monoclinic Cu2HgO4 (space group P21/c, No. 14)
functional: r²SCAN
volume: 12.8 A^3/atom

tetragonal Ga2SnTe (space group I-42d, No. 122)
functional: r²SCAN
largest principal value of the r2SCAN BTE lattice thermal conductivity tensor at 300 K: 9.18 W/m·K

trigonal YCuTe2 (space group P3m1, No. 156), temperature: 600, bands: hse06, carriers: electrons, doping: 19
functional: r2SCAN's bands fitted to HSE06's (with spin-orbit coupling)
E_g used (HSE06+SOC): 0.87 eV

tetragonal BaTe3 (space group P-421m, No. 113)
functional: HSE
calculated smallest direct band-gap energy E_g,dir: 1.59 eV
calculated E_gap with SO coupling: 1.40 eV

orthorhombic CaTh3P4 (space group Cmmm, No. 65)
functional: isotropic Eliashberg theory in r2SCAN
T_c obtained from the isotropic Eliashberg equations with the r²SCAN functional: 0.0 K

orthorhombic Sc7Ge2Te2 (space group Imm2, No. 44)
functional: PBEsol, at 300 K with vibrations
V(300 K) from PBEsol including phonons: 21.91 A^3/atom

orthorhombic ScAuAl2 (space group Cmcm, No. 63)
functional: r2SCAN, from the optical spectrum
Drude plasma frequency: 3.62 eV

hexagonal RbScO2 (0001) surface (space group P63/mmc, No. 194)
functional: r²SCAN
ionization potential: 1.27 eV

tetragonal Mn3(AsO4)2 (space group I-4, No. 82)
functional: r2SCAN+U
formation energy from the elements: -1.82 eV/atom
measured: Mn3(AsO4)2 (phase not stated): formation enthalpy -2366.3 kJ/mol (single crystal, 298.15 K)

tetragonal In2AsP (space group I-42d, No. 122)
functional: AMSET without the carriers' screening of phonons (r2SCAN's bands fitted to HSE06's, with spin-orbit coupling)
hole mobility at 600 K (AMSET): 66 cm²/(V s)
(S²σ)_max for hole doping (AMSET, T = 600 K): 36.5 μW/(cm K²)
thermoelectric power from AMSET for 10¹⁹ holes/cm³ at 600 K: 381 uV/K
dimensionless figure of merit at 600 K, optimized over hole concentration, for an assumed phonon thermal conductivity: 0.91
μ_h (AMSET, 600 K, second-best axis): 65 cm²/(V s)
polar optical phonon scattering rate of holes in the pure crystal at 600 K: 46.5 per ps

La3Mg4Si4 (space group Immm), (114) surface
functional: r²SCAN
WF: 3.73 eV

orthorhombic LaInO3 (space group Pnma, No. 62)
functional: HSE06 with spin-orbit coupling where it matters, over all directions
electron effective mass m*: 0.44 m0

K2VS2F (space group P-3m1)
functional: r2SCAN+rVV10
volume: 19.8 A^3/atom

rhombohedral ZnPtO3 (space group R-3, No. 148)
functional: phonons at Γ and the response to a field (r2SCAN+rVV10)
AMSET input static dielectric constant ε_0: 12.5
effective POP energy: 45 meV

hexagonal SrNi2Ge (0001) surface (space group P63/mmc, No. 194), treated as non-magnetic
functional: r2SCAN+rVV10
surface energy σ: 1.20 J m⁻²

orthorhombic CdAlBiTe (space group Pmn21, No. 31)
functional: r²SCAN
calculated band gap E_g: 0.50 eV

trigonal Pb3Zn3V2TeO14 (space group P321, No. 150)
functional: HSE
remark: without LO-TO splitting
top zone-centre optical mode: 906 cm^-1

Ga4GeSb2Se (space group I-4)
functional: r2SCAN+rVV10
net magnetization: 0.00 μ_B/atom

orthorhombic Sc2GaTe (space group Cmcm, No. 63)
functional: HSE
remark: without scattering by electrons; metallic, and in good metals electrons carry most of the heat; the lattice part leaves out scattering by electrons, so may be too high
aa component of the lattice thermal conductivity tensor at 300 K (phonon Boltzmann equation, DFT-HSE06): 9.12 W/m·K
lattice thermal conductivity along the b axis at 300 K from the Boltzmann transport equation with HSE06: 2.97 W/m·K
component of the lattice thermal conductivity tensor along c at 300 K (DFT-HSE06, BTE): 9.82 W/m·K
κ_L,avg (300 K, isotopically pure, BTE, HSE06): 7.46 W/m·K
largest principal value of the lattice thermal conductivity tensor at 300 K (HSE06, phonon BTE): 9.82 W/m·K

orthorhombic Mg2CdSe3 (110) surface (space group Cmc21, No. 36)
functional: r2SCAN+rVV10
ionization potential: 6.50 eV

defect chalcopyrite ZnGa2Te4 (110) surface (space group I-4, No. 82)
functional: r2SCAN+rVV10
remark: may be polar
surface energy σ: 0.56 J m⁻²

orthorhombic Cd4Te3Se (space group Pmm2, No. 25)
functional: r²SCAN
bulk modulus B_0: 43 GPa

monoclinic AgHg2GaSe2S2 (space group Cm, No. 8)
functional: r2SCAN+rVV10
crystal density: 6.71 g/cm3
E_hull (compound itself excluded from the hull): 99 meV per atom
atomization energy per atom: 2.74 eV/atom

MoO(PO4) (space group P4/n)
functional: Boltzmann equation in r2SCAN+rVV10
remark: without scattering by spins
lattice thermal conductivity anisotropy κ_max/κ_min at 300 K (dispersion-corrected r2SCAN): 2.32
r2SCAN BTE phonon thermal conductivity κ_ph in the direction of poorest heat conduction at 300 K: 5.64 W/m·K
lattice thermal conductivity (κ_xx + κ_yy + κ_zz)/3 at 300 K (r2SCAN, BTE): 10.59 W/m·K

cubic Ta3Sb (321) surface (space group Pm-3n, No. 223)
functional: r²SCAN
surface energy σ: 2.14 J m⁻²

tetragonal MgAl2Te4 (space group I-4, No. 82)
functional: DD-RSH-CAM with spin-orbit coupling
calculated DD-RSH-CAM minimum direct gap minus fundamental gap: 0.04 eV

orthorhombic Ti3Pd4Zn4 (space group Immm, No. 71)
functional: r²SCAN
crystal density: 8.49 g/cm3
E_hull (compound itself excluded from the hull): 38 meV per atom
atomization energy per atom: 3.81 eV/atom
electronic density of states at the Fermi level N(E_F): 0.23 per eV per atom

scheelite-type HfSiO4 (space group I41/a, No. 88)
functional: r²SCAN
electronic contribution to the dielectric constant from r2SCAN: 4.02
measured: HfSiO4 (phase not stated): electronic permittivity 3.8

orthorhombic BaNb2O6 (space group Pbam, No. 55)
functional: DD-RSH-CAM with spin-orbit coupling
calculated DD-RSH-CAM minimum direct gap minus fundamental gap: 0.55 eV

tetragonal Ca2PbSiN4 (space group I-42m, No. 121)
functional: HSE
calculated smallest direct band-gap energy E_g,dir: 1.66 eV

CoAl2O4 spinel
functional: Meep, on r2SCAN+U with the gap of HSE06
extinction ratio of the wire-grid polariser at a wavelength of 248 nm: 0.1 dB
wire grid polarizer transmission (248 nm): 99 %

NiAl3 (space group Pnma)
functional: isotropic Eliashberg theory in r2SCAN
T_c (isotropic Migdal–Eliashberg): 0.0 K